1. MgPtO₂(OH)₂ [C2/c, #15]: r2SCAN shear modulus G 41 GPa, E-modulus 108 GPa
2. MgCu2-type ZrFe₂: r2SCAN compression modulus 134 GPa; vs lab value: bulk modulus 148.2 GPa
3. Zr₇C₂N₆ [P4₃32, #212]: PBEsol magnetization M 0.0 μ_B/atom
4. Cu3VO4 [I-42m]: r2SCAN+U cell volume per atom 11 Å³ per atom